First-principles data

r²SCAN ΔSCF on r²SCAN+rVV10 geometries predicts that a C atom (bonded to 2 H, N and C; C-N 1.47 Å, C-C 1.52 Å; one of 2 alike) of intact adsorbed SiH2(NEt2)2 on O(2×2)/Ru(0001) surface with hcp-site O at 1/4 ML coverage (adsorbed at an areal density of 0.57/nm²) (remark: its lab check passed, but had no case like this; partly dissociated, with a bond stretched by over 18%; at best metastable, as a reacted form is lower; a bond of the surface opens) has a core-level C 1s binding energy (from the Fermi level, calibrated to one measured line) of 285.46 eV. r2SCAN predicts that tetragonal (P42/nmc) HfO2 with Y on 12.5% of the cation sites and compensating vacancies on 3.12% of the O sites (clamped to the polar phase's (001) plane at +2% biaxial strain, in its own lowest orientation, one quasi-random Hf28Y4O62 cell) (remark: not checked against measurements; the tetragonal cell is distorted, and is tetragonal only on average) has a shortest edge of the pseudocubic cell of 5.092 Å, a middle edge of the pseudocubic cell of 5.170 Å and a longest edge of the pseudocubic cell of 5.367 Å.